DFT results

crystal; symmetry; theory; result
IrSc3C4; No. 12; DFT-r2SCAN; surface energy of the lowest termination of the easiest face 1.60 J/m²
Zr3CBi; No. 63; DFT-r2SCAN; "surface energy of the lowest termination of the easiest face 0.58 J/m²; work function of the lowest termination of the easiest face 4.48 eV"
eta-carbide-type Cu3Ti3O; -; DFT-r2SCAN; "surface energy of the lowest termination of the easiest face 1.74 J/m²; work function of the lowest termination of the easiest face 3.47 eV"
ZnHf2N; No. 63; DFT-r2SCAN; "surface energy of the lowest termination of the easiest face 1.66 J/m²; work function of the lowest termination of the easiest face 4.65 eV"
Th3BiTe2; No. 123; r²SCAN+rVV10; surface energy of the lowest termination of the easiest face 0.87 J/m²
Ba3LaO4; C2/m; r²SCAN+rVV10; "surface energy of the lowest termination of the easiest face 0.56 J/m²; work function of the lowest termination of the easiest face 2.78 eV"
RhV; No. 65; DFT-r2SCAN; "surface energy of the lowest termination of the easiest face 2.38 J/m²; work function of the lowest termination of the easiest face 4.94 eV"
Tb2Ni2Al; Immm; DFT-r2SCAN; surface energy of the lowest termination of the easiest face 1.05 J/m²
Sc4Se3S; No. 65; DFT-r2SCAN; "surface energy of the lowest termination of the easiest face 0.41 J/m²; work function of the lowest termination of the easiest face 2.97 eV"
NbZr3C4; No. 166; DFT-r2SCAN; "surface energy of the lowest termination of the easiest face 1.58 J/m²; work function of the lowest termination of the easiest face 3.68 eV"
Sc7Ge2Te2; No. 44; DFT-r2SCAN; "surface energy of the lowest termination of the easiest face 0.40 J/m²; work function of the lowest termination of the easiest face 4.04 eV"
Sc3GaN; Pm-3m; DFT-r2SCAN; "surface energy of the lowest termination of the easiest face 1.20 J/m²; work function of the lowest termination of the easiest face 3.26 eV"
rocksalt lanthanum monotelluride; No. 225; DFT-PBEsol; "surface energy of the lowest termination of the easiest face 0.47 J/m²; work function of the lowest termination of the easiest face 3.03 eV"
Y3InC; Pm-3m; r²SCAN+rVV10; "surface energy of the lowest termination of the easiest face 1.15 J/m²; work function of the lowest termination of the easiest face 3.15 eV"
ZnHg2Te3; No. 9; r²SCAN+rVV10; surface energy of the lowest termination of the easiest face 0.27 J/m²
Sc3BiTe2; No. 71; DFT-r2SCAN; surface energy of the lowest termination of the easiest face 0.38 J/m²
Rh4GeSb3; No. 6; r²SCAN+rVV10; surface energy of the lowest termination of the easiest face 1.46 J/m²
ZrNiIr; Imma; DFT-r2SCAN; surface energy of the lowest termination of the easiest face 2.16 J/m²
ReY2C2; No. 62; r²SCAN+rVV10; surface energy of the lowest termination of the easiest face 1.68 J/m²
Y3As2S; No. 71; DFT-r2SCAN; "surface energy of the lowest termination of the easiest face 0.72 J/m²; work function of the lowest termination of the easiest face 2.94 eV"
Zr3Th2Ge4; No. 14; DFT-r2SCAN; "surface energy of the lowest termination of the easiest face 1.36 J/m²; work function of the lowest termination of the easiest face 4.09 eV"
TiNiSi-type CoMnSi; -; DFT-r2SCAN; "surface energy of the lowest termination of the easiest face 1.87 J/m²; work function of the lowest termination of the easiest face 4.29 eV"
La2RhSi3; P6/mmm; DFT-r2SCAN; surface energy of the lowest termination of the easiest face 0.99 J/m²
Co4Fe3Mn; No. 229; DFT-r2SCAN; "surface energy of the lowest termination of the easiest face 2.53 J/m²; work function of the lowest termination of the easiest face 4.79 eV"